First-principles data

- Ba3Ga2, (110) film, about 12 Å thick, with Eu for the outermost Ba: DFT-PBEsol average nearest-neighbour interatomic distance 3.023 Å, z_max − z_min of the atomic positions 9.861 Å, substituent–host nearest-neighbor distance in the film 3.138 Å
- SrTcO₃(110) surface [C2/m], 10.4 Å slab: DFT (LDA) ionisation energy 3.97 eV
- Sr₈S₂Te₅Se [Immm]: rMS-RPBEl (remark: doubtful: it includes the strain energy of another functional's geometry) ΔEf -1.86 eV/atom
- MgRh₂In [P4/mmm], V(Mg)⁰ center, supercell size: 32 atoms: hybrid DFT (HSE06) density of states within about 0.4 eV of the Fermi energy 0.326 states/eV per atom
- TaIr₂Cu [I4/mmm], V(Ir)⁰ center, 32-atom supercell, referenced to the pure elements: MACE-MPA-0 (machine-learned potential) defect formation enthalpy ΔHf 2.19 eV
- Y₃Pt₂Ni(010) surface [P2₁/m], 8.7 Å slab: r2SCAN+rVV10 E_vac − EF 3.58 eV
- BaSrTiSnO6 [F-43m]: DFT-PBEsol (remark: doubtful: the cell and its end members may not have kept one structure) formation energy referenced to the Fm-3m phases of Ba₂TiSnO₆ and Sr₂TiSnO₆ 5.177 meV/atom
- MgRh2 [Fd-3m]: PBEsol+DMFT max. long-lived d moment (PM state) 0.123 μB, largest instantaneous d-shell moment m_inst 1.184 μB
- CoSe2 [P-3m1], sheet, 1 layer: r2SCAN+rVV10 cleaving energy 0.65 J m⁻²
- CoSeS [P213], (001) surface, 11.1 Å film: DFT-PBEsol E_vac − EF 4.80 eV
- TaNbC₂ [P-6m2], Cᵢ⁰ center, 32-atom supercell, referenced to the pure elements: r2SCAN+SOC (remark: doubtful: it includes the strain energy of another functional's geometry) defect formation enthalpy ΔHf 3.06 eV
- Ba₂AuGa₃Ge₄ [P-4m2], V(Ga)⁰ center (4-fold site), supercell size: 30 atoms: HSEsol density of states within about 0.4 eV of the Fermi energy 0.285 states/eV per atom
- Ni₂Au₃CuSn₆ [P-31m], Zn(Au) center (next to 2 Ni and 6 Sn), on 1 of 9 sublattice sites: DFT (r2SCAN) unit cell dimension a 7.209 Å, lattice constant c 5.283 Å, ⟨dNN⟩ (dopant site, 8-fold coordination) 2.760 Å, volume change per atom -0.323 %
- NbVO₅ [Pnma]: DFT (r2SCAN) unit cell dimension a 11.90 Å, length of lattice vector b 5.557 Å, lattice constant c 6.981 Å
- Co7Cu [Fm-3m]: DFT-PBEsol density of states within about 0.4 eV of the Fermi energy 1.164 states/eV per atom, spin polarization near the Fermi level -65.45 %, largest single-site spin moment (m_max) 1.654 μB
- AuSbTe(110) surface [C2/c], 8.4 Å slab: hybrid DFT (HSE06) average nearest-neighbour interatomic distance 2.696 Å, film thickness measured between the outermost atomic centers 7.404 Å, smallest interatomic separation 2.669 Å